compound & space group & theory & remark & E$_{mix}$ (ref. NiAgCu$_{3}$ and NiAlCu$_{3}$, both R3m) [meV per atom] \\
\hline
Ni$_{3}$AlAg$_{2}$Cu$_{9}$ & Cm, monoclinic & LDA & doubtful: it includes the strain energy of another functional's geometry & -36.86 \\
Ni$_{3}$Al$_{2}$AgCu$_{9}$ & Cm, monoclinic & LDA & doubtful: it includes the strain energy of another functional's geometry & -24.39 \\